Calculated properties

| Formula | System | Method | Remark | Result |
|---|---|---|---|---|
| amorphous 1:4:1 indium-gallium-zinc oxide | Ga atom (bonded to 4 O; 3.94 Å from the defect) at an O vacancy holding one H (charge -1; as H on metal; the missing O was bonded to 3 Ga; nearest metals Ga at 1.7 Å, Ga at 1.7 Å, Ga at 1.7 Å, Ga at 3.5 Å and Ga at 3.7 Å) | LAK on r2SCAN geometries | such values missed their lab check; a learned potential made the glass; metals trap two of the electrons, and in HSE06 such forms are almost never as stable as charge +1; the sign means little, as η is near 1 | ⁷¹Ga quadrupole coupling C_Q (eQV_zz/h) 14.7 MHz |
| amorphous ternary oxide containing indium and gallium in a mole ratio of 1 to 2 | Ga atom (bonded to 4 O at 1.82 to 1.87 Å), melt-quench model no. 4, without defects | LAK on r2SCAN geometries | such values missed their lab check; a learned potential made the glass | ⁷¹Ga quadrupole coupling C_Q (eQV_zz/h) -19.1 MHz |
| amorphous ternary oxide containing indium and gallium in a mole ratio of 1 to 5 | Ga atom (bonded to 4 O; 3.35 Å from the defect) at interstitial H (charge -1; as H on metal; nearest metals Ga at 1.5 Å, Ga at 2.7 Å, Ga at 2.9 Å, In at 3.2 Å and Ga at 3.3 Å) | r²SCAN | such values missed their lab check; a learned potential made the glass; usually not the lowest form at this charge; includes a lasting rearrangement of the glass | ⁷¹Ga quadrupole coupling C_Q (eQV_zz/h) 33.7 MHz; electric field gradient asymmetry parameter 0.30 |
| amorphous form of Ga2O3 | Ga atom (bonded to 5 O; to 6 O without the defect; 1.86 Å from the defect) at an O vacancy (charge +2; the missing O was bonded to 3 Ga; nearest metals Ga at 1.9 Å, Ga at 1.9 Å, Ga at 2.0 Å, Ga at 3.1 Å and Ga at 3.2 Å) | HSE06 on r2SCAN geometries | such values missed their lab check; a learned potential made the glass | ⁷¹Ga quadrupole coupling C_Q (eQV_zz/h) 19.8 MHz |
| amorphous 2:3:1 indium-gallium-zinc oxide | Ga atom (bonded to 4 O; 2.77 Å from the defect) at an O vacancy (charge +2; the missing O was bonded to 3 In; nearest metals In at 2.2 Å, In at 2.4 Å, In at 2.7 Å, Ga at 2.8 Å and Zn at 3.3 Å) | HSE06 on r2SCAN geometries | such values missed their lab check; a learned potential made the glass | ⁷¹Ga quadrupole coupling C_Q (eQV_zz/h) 11.9 MHz |
| amorphous ternary oxide containing gallium and zinc in a mole ratio of 2 to 1 | Ga atom (bonded to 4 O; 3.70 Å from the defect) at an O vacancy holding one H (charge -1; as H on metal; the missing O was bonded to 3 Ga; nearest metals Ga at 1.6 Å, Ga at 1.7 Å, Ga at 2.2 Å, Zn at 3.3 Å and Ga at 3.5 Å) | HSE06 on r2SCAN geometries | such values missed their lab check; a learned potential made the glass; metals trap two of the electrons | ⁷¹Ga quadrupole coupling C_Q (eQV_zz/h) 20.3 MHz |
| amorphous 1:2:1 indium-gallium-zinc oxide | Ga atom (bonded to 4 O; 3.79 Å from the defect) at an O vacancy with one H 2.4 Å away (charge -1; as H on metal; the missing O was bonded to 3 Ga; the metals nearest to the vacant site are Ga at 1.4 Å, Zn at 2.0 Å, Ga at 2.3 Å, Zn at 3.0 Å and Ga at 3.2 Å) | HSE06 on r2SCAN geometries | such values missed their lab check; a learned potential made the glass; metals trap two of the electrons, and in HSE06 such forms are almost never as stable as charge +1; the sign means little, as η is near 1 | ⁷¹Ga quadrupole coupling C_Q (eQV_zz/h) -10.7 MHz |
| amorphous Ga-Zn oxide (Ga:Zn = 5:1) | Ga atom (bonded to 4 O at 1.80 to 1.88 Å) (the higher in coupling of 2 such), defect-free, quenched sample 4 | r2SCAN with semicore states | such values missed their lab check; a learned potential made the glass | ⁷¹Ga quadrupole coupling C_Q (eQV_zz/h) 29.5 MHz |
| amorphous ternary oxide containing indium and gallium in a mole ratio of 1 to 1 | Ga atom (bonded to 4 O; 2.53 Å from the defect) at an O vacancy with one H 2.1 Å away (charge -1; as H on metal; the missing O was bonded to 1 In and 2 Ga; the metals nearest to the vacant site are Ga at 1.4 Å, In at 1.7 Å, Ga at 2.5 Å, Ga at 3.4 Å and Ga at 3.4 Å) | LAK on r2SCAN geometries | such values missed their lab check; a learned potential made the glass; the structure isn't a minimum in HSE06; metals trap two of the electrons, and in HSE06 such forms are almost never as stable as charge +1 | ⁷¹Ga quadrupole coupling C_Q (eQV_zz/h) -17.1 MHz |
| amorphous ternary oxide containing gallium and zinc in a mole ratio of 1 to 1 | Ga atom (bonded to 4 O; 3.82 Å from the defect) at interstitial H (charge -1; as a hydroxyl; nearest metals Zn at 2.4 Å, Ga at 2.5 Å, Ga at 2.6 Å, Zn at 2.7 Å and Ga at 3.0 Å) | r²SCAN | such values missed their lab check; a learned potential made the glass; metals trap two of the electrons; includes a lasting rearrangement of the glass | ⁷¹Ga quadrupole coupling C_Q (eQV_zz/h) 13.7 MHz; electric field gradient asymmetry parameter 0.84 |